CaPtAuAl2 (P4/nmm), (100) surface, 6.4 Å film
functional: HSE06
remark: doubtful: it includes the strain energy of another functional's geometry
γ_surf: 1.06 J/m²

SrPd₂GeP (No. 107), neutral Vac_Ge defect, supercell of 25 atoms
functional: HSE06
D(E) averaged from about 0.4 eV below to about 0.4 eV above EF: 0.343 states/eV per atom